An O atom (bonded to 3 In and 1 Zn at 2.00 to 2.29 Å) in amorphous InGaZnO_x (In/Ga/Zn molar ratio 4/2/3) (non-defective cell, melt-quench realization 1) was studied in r²SCAN with semicore states (remark: such values missed their lab check; a learned potential made the glass), where its ¹⁷O NMR quadrupolar coupling parameter C_Q equals -2.04 MHz.
Within PBEsol on r²SCAN+rVV10 geometries, a short-circuited SrRuO3/BaTiO3/SrRuO3 (001) capacitor with a tetragonal P4mm film and SrO-terminated electrodes (17 cation planes thick, ending in TiO2, cubic perovskite SrRuO3 strained to fit the film, abrupt single-domain model, with Zr in place of all the outermost cations at its top interface, polarized away from the top interface) (remark: not checked against measurements; a band edge is near the Fermi level in r2SCAN+rVV10, so carriers may spill into the film) is found to have an out-of-plane internal field E_int in the film (positive if parallel to the polarization) of -1.6 MV/cm.
Within r²SCAN+rVV10, the reaction Si-C + HF → Si-F + H-C of one molecule with one Si-C bond in SiBCN (amorphous, 8 at% H, model formula Si28B24N54C8H10) (one typical bond, r = 1.96 Å, θ(Si–C–X) = 80°/108°/134°, nearest neighbors of attacked Si: 3 N and 1 C, of leaving C: 1 B and 3 Si) (remark: the glass is a bond-switching model; this glass's gap and easiest reactions may be those of defects; the molecule splits at another bond first) is found to have a computed zone-centre energy gap of the cell at the product geometry of 2.44 eV.
polar orthorhombic (space group No. 29) ZrO2 with Y on 6.25% of cation sites, compensating V_O on 1.56% and uncompensated V_O on 1.56% of O sites (fully relaxed, single Zr30Y2O62 SQS) was studied in r²SCAN+rVV10, where its ρ equals 5.933 g/cc and its effective polar optical phonon frequency equals 296 cm^-1.
Within r²SCAN+rVV10 on rescaled r²SCAN geometries, O trapped at a vacancy of N in tetragonal Ti2N (No. 136) (remark: not checked against measurements) is found to have a common logarithm of the vacancy content per matrix atom that puts half of the O in O–vacancy complexes at 100 °C of -22.9, a common logarithm of the vacancy content per matrix atom that puts half of the O in O–vacancy complexes at 400 °C of -12.7 and a common logarithm of the vacancy content per matrix atom that puts half of the O in O–vacancy complexes at 800 °C of -7.9.
Within HSE06, amorphous indium gallium zinc oxide (In:Ga:Zn = 5:1:6 in atomic ratio) with interstitial oxygen (site of a peroxide dumbbell at defect charge 0, one O lying 1.88 Å from Ga and 1.98 Å from Zn, its partner 1.98 and 2.01 Å from two Zn atoms, Fermi level at EC, half of one O2 molecule as reference) (remark: a learned potential made the glass; not checked against measurements, and a related check on crystals missed; a single hole may be bound too weakly; one site in one model; includes a lasting rearrangement of the glass) is found to have a defect formation energy E^f[X^q] for q = -1 of 0.43 eV.
Within ωB97M-V//ωB97X-D3(BJ), the gas-phase dissociation In(allyl)3⁺ → In(allyl)2 + allyl⁺ (remark: not checked against measurements) is found to have an energy change on dissociation at 0 K of 2.91 eV.
Within r²SCAN+rVV10, an interstitial proton attached to O at the 180° domain wall lying in the (100) plane of the polar o-phase (Pca2₁) of HfO2 (defect of charge +1 at the 3-coordinated O site (0.25, 0.75, 0.25) in paraelectric parent coordinates, one per 51 Å² of wall, tetragonal pattern unreversed, polar layers unshifted) is found to have a smallest H bond length, most stable domain-wall configuration of 0.97 Å, a Bader partial charge of the hydrogen atom at its most favorable site at the domain wall of 0.57 e, a shortest bond length of H in the energetically favored domain of 0.97 Å and a Bader charge on H in the energetically favoured domain of 0.57 e.
Within B2GP-PLYP-D3(BJ)//ωB97X-D3(BJ), gaseous Fe(CO)3(NH3) (name: amminetricarbonyliron) (remark: not checked against measurements; spin-contaminated) is found to have a vertical IE of 6.83 eV, an E(neutral) − E(anion) with both at the neutral equilibrium geometry of 0.12 eV, an adiabatic electron affinity (EA_a) of 0.34 eV and an anion vertical detachment energy of 0.68 eV.
Within ωB97M(2)//PBE0-D3(BJ), the gas-phase reaction AlCl2(OtBu) → AlCl2 + OtBu (remark: not checked against measurements) is found to have a bond dissociation enthalpy, ΔH_298 of 481.2 kJ/mol.
gaseous TeBr2 (name: tellurium dibromide) was studied in binary-encounter-Bethe (BEB) theory on Hartree-Fock orbitals with an ωB97M-V threshold (remark: not checked against measurements), where its total ionization cross section at an incident electron energy of 10 eV equals 0.391 Å², its total ionization cross section at an incident electron energy of 12 eV equals 1.08 Å², its total ionization cross section at an incident electron energy of 15 eV equals 3.29 Å², its total ionization cross section at an incident electron energy of 20 eV equals 6.67 Å², its total ionization cross section at an incident electron energy of 30 eV equals 10.4 Å² and its total ionization cross section at an incident electron energy of 50 eV equals 12.8 Å².
Al-doped tetragonal (P42/nmc) HfO2 with Al on 12.5% of cation sites and compensating vacancies on 3.12% of O sites (lattice-matched to the polar phase's (001) plane under -2% biaxial strain, own minimum-energy orientation, cation disorder from a single Hf28Al4O62 SQS) was studied in PBEsol (remark: not checked against measurements; the tetragonal cell is distorted, and is tetragonal only on average), where its direction-averaged optical permittivity equals 4.85.